Simulation summary

InGaZnO4 in a low-density amorphous state at 5.53 g/cm³, O atom (neighbours Ga at 1.83 Å (which has 4 O), Zn at 1.88 Å (4 O), Zn at 1.90 Å (5 O)), defect-free, quenched sample 4, 1 eV broadening, energy scale calibrated to ZnO's measured peak / r2SCAN with a full core hole (remark: not checked against measurements; a learned potential made the glass) / O K-edge absorption cross section at the 1st of 3 peaks 1.14 Mb / O K-edge XANES peak height (absolute cross section, 2nd of 3 peaks) 0.55 Mb / oxygen K-edge X-ray absorption cross section at peak 3 of 3 0.47 Mb